Simulation summary

Crystal & System & Method & Remark & Ga 2p core-level shift (CLS) from the mean Ga binding energy in the pristine film [eV] \\
\hline
InGaZnO₄ with an amorphous structure & Ga atom (neighbours O at 1.89, 1.97, 1.98 and 2.04 Å; H at 1.57 Å; nearest metal Zn at 2.67 Å; 1.57 Å from the defect) at interstitial H (charge -1; as H on metal; nearest metals Ga at 1.6 Å, In at 2.5 Å, In at 2.8 Å, In at 3.1 Å and Ga at 3.2 Å) & LAK ΔSCF on r2SCAN geometries & not checked against measurements; a learned potential made the glass; usually not the lowest form at this charge; without the cell's charged background, about 0.2 eV higher per unit of positive charge & -0.25 \\